DFT results

Within PET-MAD-S 1.6 (machine-learned potential), a Si-for-C substitution (site 3 of 3) in Hf₄Ti₄C₅ in R3m (1 of 10 replaced) is found to have a ΔE_sub of 2.2 eV.
Within r²SCAN, Ga substituting for Zn in ZnTiF6 in R-3 (1 in 4) is found to have a calculated largest gap near EF of 4.136 eV and a calculated energy of the lowest unoccupied state relative to the highest occupied state of 0.000 eV.